First-principles data

Task: estimate the scalar-relativistic MP2 result for an isolated neutral Mn–Y atom pair (different orbitals for different spins, lowest state found) (remark: unlike r2SCAN's).
Answer: N↑ − N↓ at 0.45 Å separation 2, N↑ − N↓ at 0.5 Å separation 0.00, N↑ − N↓ at 1.5 Å separation 0.00 and N↑ − N↓ at 2.2 Å separation 4

Task: estimate the DFT-LDA result for Ba-substituted perovskite SrTiO3 (3 Ba on Sr sites per 4 formula units) (lowest arrangement found, (001) film at -2% biaxial strain, space group P4mm, pseudocubic axes a ≤ b, single domain at 0 K and fixed strain) (remark: the same calculation in r2SCAN+rVV10 missed its lab check; for one orientation of the dopants; the cell is polar, so this may be a frozen ferroelectric's response; omits the quantum motion that keeps real SrTiO3 non-polar).
Answer: out-of-plane differential permittivity averaged over fields from −1 to +1 MV/cm 32.0, electric-field-induced polarisation at 1 MV/cm along the stiffer of the two film-normal directions 2.61 μC/cm² and energy stored per unit volume at a through-thickness field of 1 MV/cm of the stiffer polarity 1.28 J/cm³